An oxygen interstitial (Oᵢ) in aluminum nitride (AlN) (-2 charge state, C_3v configuration) was studied in PBEsol at r2SCAN's lattice, where its mean distance from O to 3 Al neighbours (for the defect's O) equals 1.819 Å.